DFT results

* Hf$_6$GaBi$_2$ (P$\bar{6}$2m, no. 189): PBEsol + spin-orbit coupling electron-phonon interaction constant λ$_{el}$-ph 0.16, relative contribution of the three lowest phonon branches to λ 21 %, superconducting critical temperature T$_c$ 0.00 K, superconducting critical temperature T$_c$ (anisotropic calculation) 0.00 K, electronic specific heat coefficient γ including electron-phonon enhancement 7.7 mJ/(K² mol of formula units), total density of states at E$_F$ (spin up + spin down) 0.31 per eV per atom
* ScAu$_4$ (I4/m, no. 87): r²SCAN electron-phonon interaction constant λ$_{el}$-ph 0.21, relative contribution of the three lowest phonon branches to λ 31 %, superconducting critical temperature T$_c$ 0.00 K, superconducting critical temperature T$_c$ (anisotropic calculation) 0.00 K, electronic specific heat coefficient γ including electron-phonon enhancement 4.2 mJ/(K² mol of formula units), total density of states at E$_F$ (spin up + spin down) 0.29 per eV per atom